Calculated properties

At the r²SCAN level, Rb2KOsO4 (I4/mmm) shows a sizes of spin moments (with spin-orbit coupling, Os) of 0.32 μB.
According to r2SCAN+rVV10, Cs2TaBr5Cl (I4mm) has a sizes of spin moments (with spin-orbit coupling, Ta) of 0.51 μB.